Simulation summary

crystal	symmetry	case	functional	remark	a_iso(⁴⁵Sc) [MHz]	(A∥ − a_iso)/2 for the ⁴⁵Sc nucleus [MHz]
wurtzite AlN	P63mc	Sc_Al–V_N center, charge -1, spin 1, about Cs symmetry, nucleus: Sc with 3 N at 2.11 to 2.16 Å, part of the defect and with the most spin	PBEsol on HSE06 geometries	transition-metal guests' couplings missed their lab check; the orbital term is left out, and may be large	0.57	5.34